* ZrO₂(1̄11) (monoclinic, clean surface), surface Zr atom (bonded to 6 O, and to N of the adsorbate; 0.9 Å below the adsorbate-free surface's top heavy atom; one of 2 alike) beside intact adsorbed Sn(NMe2)4, coverage 0.75 × 10¹⁴ cm⁻²: PBEsol ΔSCF on r2SCAN+rVV10 geometries (remark: its lab check passed, but had no case like this; its calibration, in a metal, may not carry over; less sure, as electrons probably drifted into a level that the hole pulls down; less sure for a transition metal in a compound) Zr 3d5/2 core-level binding energy (CLBE, from the surface's pre-adsorption vacuum level, aligned to one measured peak) 186.13 eV